Computed values

formula; space group; case; functional; remark; result; lab value
NaAlGe2O6; R3; -; r2SCAN meta-GGA; -; V/N 9.5 Å^3/atom; -
Ca₃PBr₃; Pm3̄m, No. 221; -; r2SCAN meta-GGA; -; electronic dielectric permittivity εel (r2SCAN meta-GGA) 4.49; -
CsAcHgTe₃; Cmcm, No. 63; species: H2O, start: crystal; r2SCAN meta-GGA; -; "energy released on H₂O uptake 0.76 eV per molecule; first-step H₂O uptake by mass 1.9 %"; -
MnTcOBr4; P2/m; -; r2SCAN+U+rVV10; the magnetic order is undecided; net magnetic moment μ 0.59 Bohr magnetons per atom; -
CsLi₂AsS₄; I4̄2m, No. 121; -; DFT (PBEsol); -; formation enthalpy -0.82 eV atom⁻¹; -
barium nitride hydride; R3̄m, No. 166; gap: HSE06, wavelength: 589, thickness: 500; r2SCAN+rVV10 with independent particles and HSE06's gap, where absorption reaches 1 per μm; by direct transitions alone, 0.31 eV above the indirect gap; optical absorption edge taken at α = 1 μm⁻¹ 2.24 eV; -
TlSe-type In₀.₅Ga₀.₅Se; -; -; DFT (PBE); -; formation enthalpy -0.50 eV atom⁻¹; -
hexagonal nickel(II) sulfide; -; -; r2SCAN meta-GGA; -; bulk modulus 113 GPa; bulk modulus = 156 GPa (NiAs type, diamond-anvil powder XRD)
RbAg₂VS₄; I4̄2m, No. 121; -; DFT (PBE); -; formation enthalpy -0.65 eV atom⁻¹; -
ilmenite-type magnesium metagermanate; -; -; r2SCAN meta-GGA; -; "theoretical density 4.96 g/cc; decomposition energy ΔEd (compound minus competing phases) 9 meV per atom; cohesive energy 5.16 eV atom⁻¹"; density = 4.97 g/cm³ (ilmenite)
Ti₂MoTc; Fm3̄m, No. 225; -; r2SCAN meta-GGA; -; formation enthalpy -0.25 eV atom⁻¹; -
Hf₄ReOs₄Sn; R3̄m, No. 166; -; r2SCAN meta-GGA; -; "theoretical density 17.38 g/cc; decomposition energy ΔEd (compound minus competing phases) 112 meV per atom; cohesive energy 7.38 eV atom⁻¹; DOS at the Fermi level 0.55 per eV per atom"; -
Rb3RhO3; Cmcm; -; r2SCAN meta-GGA; -; net magnetic moment μ 0.57 Bohr magnetons per atom; -
AgCo2Cl6; P21/m; -; r2SCAN+U; -; V/N 23.4 Å^3/atom; -
Hg3AsSe4Br; P63mc; -; r2SCAN+rVV10; -; "theoretical density 7.22 g/cc; decomposition energy ΔEd (compound minus competing phases) -6 meV per atom; cohesive energy 2.25 eV atom⁻¹"; -
NSe₂Br₃; Fmm2, No. 42; -; r2SCAN+D4; -; net magnetic moment μ 0.00 Bohr magnetons per atom; -